Calculated properties

Compound, Symmetry, Method, Remark, ΔEf [eV per atom]
Cu2NiSn3, Cmmm, DFT (r2SCAN), -, 0.02
CoNi3Cu4, "R3m, No. 160", DFT (r2SCAN), -, 0.05
CsKAl2Pb2, "P4mm, No. 99", PET-MAD-S 1.6 (machine-learned potential), -, -0.17
MnBPb, P21/m, r2SCAN+rVV10, doubtful: it includes the strain energy of another functional's geometry, 0.19